DFT results

Q: What does r²SCAN give for Fe3CoPt4Ni6 (space group Pm) (remark: doubtful: it includes the strain energy of another functional's geometry)?
A: The ΔH_f is -0.04 eV per atom.

Task: estimate the BEEF-vdW result for Sr6Te5Se (space group C2/m, #12) (remark: doubtful: it includes the strain energy of another functional's geometry).
Answer: ΔH_f -1.84 eV per atom

Task: estimate the vdW-DF3-opt1 result for a sheet of GeSbSe (space group C2/m) (1 layer) (remark: doubtful: it includes the strain energy of another functional's geometry).
Answer: ΔH_f 0.08 eV per atom

Task: estimate the SCAN result for Ca2MgWN4 (space group Pmn2_1, #31) (remark: doubtful: it includes the strain energy of another functional's geometry).
Answer: ΔH_f -1.18 eV per atom

Task: estimate the r²SCAN result for In4AsP3S4 (space group Cm, #8).
Answer: ΔH_f -0.39 eV per atom

Q: What does GGA-PBEsol give for AgTeI (space group C2/m, #12)?
A: The ΔH_f is -0.22 eV per atom.

Task: estimate the r²SCAN result for Pd6ZnIn5 (space group C2/m).
Answer: ΔH_f -0.56 eV per atom

Task: estimate the BLYP+D3(BJ) result for LaBrI2 (space group P21/m) (remark: doubtful: it includes the strain energy of another functional's geometry).
Answer: ΔH_f -2.29 eV per atom

Q: What does PET-OMAD-S (machine-learned potential) give for V2Ta3Nb2C7 (space group R3m, #160)?
A: The ΔH_f is -0.60 eV per atom.

Q: What does PET-OMat-S (machine-learned potential) give for ordered Ga0.8Al0.2P0.6Sb0.4 (space group Cm, #8)?
A: The ΔH_f is -0.29 eV per atom.

Q: What does r2SCAN+D3(BJ) give for TiVO4 (space group C222_1, #20) (remark: doubtful: it includes the strain energy of another functional's geometry)?
A: The ΔH_f is -2.95 eV per atom.

Task: estimate the r2SCAN+SOC result for ScTi2Ru3 (space group P4/mmm, #123).
Answer: ΔH_f -0.78 eV per atom